Computed values

With HSE06@PBE, we obtain for a two-dimensional crystal of lead(II) selenide (PbSe) (remark: doubtful) a VBM depth below vacuum of 6.88 eV.
With PBEsol, we obtain for Nb3AsP2 (Imm2) (remark: doubtful: it includes the strain energy of another functional's geometry) an E_form of -0.98 eV/atom.
With PBE+rVV10L, we obtain for a two-dimensional crystal of indium monosulfide (InS) (2L, θ = 180°, S atop S) an electron affinity χ of 4.74 eV.
With PBEsol, we obtain for LaScNb2O8 (I-4) (remark: doubtful) a conduction-band effective mass of 4.33 m_e.
With PBE+D3(BJ), we obtain for silicon diselenide (SiSe2) (Ibam) a conduction-band effective mass of 0.57 m_e.
With GLLB-SC, we obtain for a sheet of WS2 (two layers, turned 180°, S over a hollow) a computed band gap Eg of 2.06 eV.
Calculations on a two-dimensional crystal of indium monotelluride (InTe) with RPBE+D3(BJ) yield a VBM depth below vacuum of 5.41 eV.
With LDA, we obtain for InAlSbP (Pmm2) an E_form of -0.22 eV/atom.
With PBE+D3(BJ), we obtain for a two-dimensional crystal of SnSeTe (two monolayers in the same orientation, tellurium above selenium) a density of electronic states g(E) within roughly 0.2 eV on either side of the Fermi level of 0.413 states/eV per atom and an adhesion energy between the two layers of 0.233 J/m^2.
Calculations on ordered In0.5Ga0.5Sb (P3m1) (superlattice with 2/2 periodicity) with PBEsol yield an E_form of -0.08 eV/atom.
With r2SCAN, we obtain for LaThAg4 (P6/mmm) (superlattice with 2/2 periodicity) a density of electronic states g(E) within roughly 0.4 eV on either side of the Fermi level of 0.718 states/eV per atom.
Calculations on La2SbF2Br (P4mm) with PBE yield a modulus of rigidity (Hill average) of 19.07 GPa, a Young's modulus (Voigt–Reuss–Hill average) of 51.41 GPa, a C11 of 92.81 GPa, a C12 of 34.75 GPa, a C13 of 44.26 GPa and a C33 of 76.20 GPa.
Calculations on MgCuCo2N (P4/mmm) (2 + 2 superlattice) with rSCAN (remark: doubtful: it includes the strain energy of another functional's geometry) yield an E_form of 0.15 eV/atom.
Calculations on ZnCdHg2S2Te2 (P3m1) (1 + 1 superlattice) with PBEsol+D3 (remark: doubtful: it includes the strain energy of another functional's geometry) yield an E_form of -0.31 eV/atom.
With r2SCAN, we obtain for a two-dimensional crystal of tantalum(IV) sulfide (TaS2) (180°-twisted bilayer with S in the hollow position) a density of electronic states g(E) within roughly 0.2 eV on either side of the Fermi level of 0.722 states/eV per atom.
With PBEsol, we obtain for FeCo2Ni (P3m1) a mean atomic volume of 10.6 A^3/atom.